Calculated properties

CaRu2P2 in I4/mmm; PBEsol; average DOS within approximately ±0.4 eV of the Fermi level 0.319 states/eV per atom
Hf2MnCo3 in R-3m, neutral manganese monovacancy (V_Mn), 24-atom simulation cell; HISS; average DOS within approximately ±0.4 eV of the Fermi level 0.411 states/eV per atom; spin polarisation of the electronic states near the Fermi level -0.37 %; total magnetization of the cell 20.38 μ_B; max. atomic spin moment ms 3.529 μ_B
TaMo2CrN2 in P4mm, neutral N vacancy (next to 4 Cr, 1 Mo and 1 Ta), 24-atom cell; PBEsol; average DOS within approximately ±0.4 eV of the Fermi level 0.582 states/eV per atom; spin polarisation of the electronic states near the Fermi level 24.79 %; total magnetization of the cell 7.048 μ_B; max. atomic spin moment ms 1.784 μ_B
full-Heusler HfNi2Sn in Fm-3m, Ti substituting for Hf, 1 in 8; HSE12; average DOS within approximately ±0.4 eV of the Fermi level 0.276 states/eV per atom
Ba4Zn3Ge in Pmm2; r2SCAN; average DOS within approximately ±0.4 eV of the Fermi level 0.852 states/eV per atom
ZrCu4Al in F-43m, tin dopant on an aluminum site (Sn_Al), 1 out of 4; r2SCAN+SOC; average DOS within approximately ±0.4 eV of the Fermi level 0.583 states/eV per atom
Ca3Ir2Si4 in C2/m; PBEsol; average DOS within approximately ±0.4 eV of the Fermi level 0.418 states/eV per atom
CoPdMnNi in C2/m; PBEsol; average DOS within approximately ±0.4 eV of the Fermi level 1.414 states/eV per atom; spin polarisation of the electronic states near the Fermi level -15.77 %; max. atomic spin moment ms 1.800 μ_B
BaLaPd2Sb2 in P-3m1, lead dopant on an antimony site (Pb_Sb), 1 out of 8; r2SCAN+SOC; average DOS within approximately ±0.4 eV of the Fermi level 0.412 states/eV per atom
Zr3TiN4 in Cmmm, neutral Ti vacancy, 32-atom cell; LDA; average DOS within approximately ±0.4 eV of the Fermi level 0.317 states/eV per atom
IrRhCo2Al4 in P4/mmm; BEEF-vdW; average DOS within approximately ±0.4 eV of the Fermi level 0.352 states/eV per atom; spin polarisation of the electronic states near the Fermi level 14.34 %; max. atomic spin moment ms 0.462 μ_B; enthalpy of mixing ΔH_mix from the P4/mmm end members RhCoAl2 and IrCoAl2 2.404 meV atom⁻¹
TaCuAl6 in P4/mmm; optB88-vdW; average DOS within approximately ±0.4 eV of the Fermi level 0.498 states/eV per atom
Ga2AlN2P in P63mc; WC; average DOS within approximately ±0.4 eV of the Fermi level 0.053 states/eV per atom
RuIr3 in C2/m; OFR2; average DOS within approximately ±0.4 eV of the Fermi level 0.923 states/eV per atom
Zr3InCN in P-3m1, neutral nitrogen monovacancy (V_N), 36-atom simulation cell; BEEF-vdW; average DOS within approximately ±0.4 eV of the Fermi level 0.399 states/eV per atom
RuPd2O6 in P-31m; LDA; average DOS within approximately ±0.4 eV of the Fermi level 0.549 states/eV per atom; spin polarisation of the electronic states near the Fermi level -45.90 %; max. atomic spin moment ms 0.880 μ_B
Pt5PdZn2 in Pbam, mercury dopant on a zinc site (Hg_Zn), 1 out of 8; HSE06; average DOS within approximately ±0.4 eV of the Fermi level 0.652 states/eV per atom
U2Cu2As3O in P4/nmm, lanthanum dopant on a uranium site (La_U) (12-fold site), doped with 25% lanthanum; PBEsol; average DOS within approximately ±0.4 eV of the Fermi level 1.051 states/eV per atom; spin polarisation of the electronic states near the Fermi level 79.26 %; total magnetization of the cell 5.883 μ_B; max. atomic spin moment ms 1.681 μ_B
L10 iron platinum, zinc dopant on an iron site (Zn_Fe), doped with 25% zinc; PBEsol; average DOS within approximately ±0.4 eV of the Fermi level 0.802 states/eV per atom; spin polarisation of the electronic states near the Fermi level -49.93 %; total magnetization of the cell 10.2 μ_B; max. atomic spin moment ms 3.071 μ_B
Sc2CrIr5B2 in P4/mbm, V substituting for Cr, 1 in 4; N12; average DOS within approximately ±0.4 eV of the Fermi level 0.505 states/eV per atom; spin polarisation of the electronic states near the Fermi level 43.74 %; max. atomic spin moment ms 2.529 μ_B
Ru8Si in C2/m; PBEsol (remark: doubtful: it relaxed to a cell whose proportions differ from the given one's by over 8%); average DOS within approximately ±0.4 eV of the Fermi level 0.941 states/eV per atom
Ti3ZnCN in P-3m1, selenium dopant on a carbon site (Se_C), 1 out of 8; HSE06; average DOS within approximately ±0.4 eV of the Fermi level 0.294 states/eV per atom
HfRh6Ge3P in P-6m2, Ga substituting for Ge, 1 in 9; r2SCAN; average DOS within approximately ±0.4 eV of the Fermi level 0.435 states/eV per atom
tantalum disilicide in P3212; r2SCAN; average DOS within approximately ±0.4 eV of the Fermi level 0.283 states/eV per atom
Pd2Cu7Al3 in Imm2; BEEF-vdW; average DOS within approximately ±0.4 eV of the Fermi level 0.320 states/eV per atom
CoIrF6 in R-3, neutral antisite cobalt on the iridium sublattice (Co_Ir), 32-atom simulation cell; LDA; average DOS within approximately ±0.4 eV of the Fermi level 0.901 states/eV per atom; spin polarisation of the electronic states near the Fermi level -48.38 %; total magnetization of the cell 18.75 μ_B; max. atomic spin moment ms 2.814 μ_B
LaY5Bi6 in C2/m, tellurium dopant on a bismuth site (Te_Bi) (site 2 of 2), 1 out of 18; r2SCAN+D3(BJ)-ATM (remark: doubtful); average DOS within approximately ±0.4 eV of the Fermi level 0.164 states/eV per atom
molybdenum phosphide in P3m1, copper dopant on a molybdenum site (Cu_Mo), 1 out of 18; HSE06; average DOS within approximately ±0.4 eV of the Fermi level 0.282 states/eV per atom
cubic Laves phase terbium dialuminide, yttrium dopant on a terbium site (Y_Tb), doped with 25% yttrium; LDA; average DOS within approximately ±0.4 eV of the Fermi level 2.431 states/eV per atom; spin polarisation of the electronic states near the Fermi level -79.30 %; total magnetization of the cell 18.25 μ_B; max. atomic spin moment ms 5.931 μ_B
ThCd2 in P6/mmm, indium dopant on a cadmium site (In_Cd), doped with 4.17% indium; HSE06; average DOS within approximately ±0.4 eV of the Fermi level 0.580 states/eV per atom
Y2CuSe in R-3m; HSE12s; average DOS within approximately ±0.4 eV of the Fermi level 0.633 states/eV per atom
Cu3FeS4 in I-42m, antimony dopant on an iron site (Sb_Fe), 1 out of 4; r2SCAN; average DOS within approximately ±0.4 eV of the Fermi level 0.494 states/eV per atom; spin polarisation of the electronic states near the Fermi level 38.63 %; total magnetization of the cell 9.108 μ_B; max. atomic spin moment ms 3.412 μ_B